monoclinic Ag2 In1 (#12), constrained to the Mg$_2$In lattice by PBEsol+D3(BJ) (remark: doubtful) -> average v$_F$ 11.10 10⁵ m/s
AgInSn2 (Pmm2) by PBEsol -> average v$_F$ 9.028 10⁵ m/s
Ti2Rh (I4/mmm), -3.6% biaxial strain in the (001) plane by GW (G0W0 from PBEsol) -> average v$_F$ 4.706 10⁵ m/s
ZrAu2Ga (Fm-3m), on the lattice of ZrCu2Ga by rev-vdW-DF2 (remark: doubtful) -> average v$_F$ 7.605 10⁵ m/s